In2Ga2P3As (space group Cm) by DFT-LDA => calculated widest band gap in the vicinity of the Fermi level 0.303 eV, calculated energy gap between occupied and unoccupied states 0.303 eV
Cu2ZnSnS4 (space group I-4), Bi substituting for S, 1 in 16 by HSE => calculated widest band gap in the vicinity of the Fermi level 0.249 eV, calculated energy gap between occupied and unoccupied states 0.000 eV
YLuTa2O8 (space group No. 5), Mo_Ta defect (site 1 of 2), 1 in 4 by HSE06@PBE => calculated widest band gap in the vicinity of the Fermi level 2.655 eV, calculated energy gap between occupied and unoccupied states 1.928 eV, net spin magnetisation per cell 1 Bohr magnetons, maximum spin magnetic moment on a single atom 0.759 Bohr magnetons
CsCuC2 (space group P42/mmc) by GAM => calculated widest band gap in the vicinity of the Fermi level 1.999 eV, calculated energy gap between occupied and unoccupied states 1.999 eV
In7P6As (space group No. 8) by DD-r2SCANH => calculated widest band gap in the vicinity of the Fermi level 1.310 eV, calculated energy gap between occupied and unoccupied states 1.310 eV
ordered Ga0.2Al0.8P0.2As0.8 (space group No. 8) by HSE => calculated widest band gap in the vicinity of the Fermi level 2.097 eV, calculated energy gap between occupied and unoccupied states 2.097 eV
β-zirconium(IV) molybdate, W_Mo defect, 1 in 8 by M06-SX => calculated widest band gap in the vicinity of the Fermi level 5.033 eV, calculated energy gap between occupied and unoccupied states 5.033 eV
Be2SeTe (space group P-4m2), neutral O interstitial, 32-atom cell by HSE => calculated widest band gap in the vicinity of the Fermi level 2.269 eV, calculated energy gap between occupied and unoccupied states 2.269 eV
WSTe, nanosheet by GGA-PBEsol => calculated widest band gap in the vicinity of the Fermi level 1.283 eV, calculated energy gap between occupied and unoccupied states 1.283 eV
BaLa2SnO6 (space group No. 14), Pb_Sn defect, 1 in 4 by r²SCAN => calculated widest band gap in the vicinity of the Fermi level 3.126 eV, calculated energy gap between occupied and unoccupied states 3.126 eV
cuprite (red copper oxide) by TASK => calculated widest band gap in the vicinity of the Fermi level 0.977 eV, calculated energy gap between occupied and unoccupied states 0.977 eV; vs measured: band gap = 2.1 eV (298 K)
Mg3V2O8 (magnesium orthovanadate) (space group No. 64), Na_V defect, 1 in 4 by HISS (remark: doubtful) => calculated widest band gap in the vicinity of the Fermi level 3.270 eV; vs measured: undoped Mg3V2O8 (Cmce): optical gap = 3.85 eV (fundamental absorption boundary, optical absorption)
Na2SrThTe4 (space group No. 10), Cl_Te defect (next to 3 Na, 1 Sr and 2 Th), 1 in 16 by GGA-PBEsol => calculated widest band gap in the vicinity of the Fermi level 1.305 eV, calculated energy gap between occupied and unoccupied states 0.000 eV
In2BP3 (space group No. 119), Fe_In defect, 1 in 10 by PBEsol0 (remark: doubtful) => calculated widest band gap in the vicinity of the Fermi level 1.234 eV, calculated energy gap between occupied and unoccupied states 1.234 eV, net spin magnetisation per cell 1 Bohr magnetons
Cd4ZnSeTe4 (space group Cm), Al substituting for Cd (site 3 of 4), 8.33% Al by r²SCAN => calculated widest band gap in the vicinity of the Fermi level 1.133 eV, calculated energy gap between occupied and unoccupied states 0.000 eV
ordered In0.5Ga0.5Se0.25Te0.75 (space group No. 156) by HSE06+D3(BJ) => calculated widest band gap in the vicinity of the Fermi level 0.615 eV, calculated energy gap between occupied and unoccupied states 0.615 eV